How well do first-principles methods describe Ti3TlC (Pm-3m)?

Lattice constant a
- calculated, DFT-PBEsol: 4.209 Å
- calculated, DFT (r2SCAN): 4.24 Å
- expt.: 4.209 Å (cubic antiperovskite)